When Zn2P2S6 (space group C2/m) is calculated with BLYP (remark: it relaxed far from the starting structure), the calculated minimum direct energy gap is 2.20 eV. When topaz-OH (Al2SiO4(OH)2) (space group Pnma) is calculated with vdW-DF-cx, the calculated minimum direct energy gap is 5.39 eV.